Calculated properties

compound & space group & functional & theoretical band gap E$_g$ [eV] \\
\hline
InAsO$_4$ & Cmcm, no. 63 & hybrid DFT (HSE06) & 3.5 \\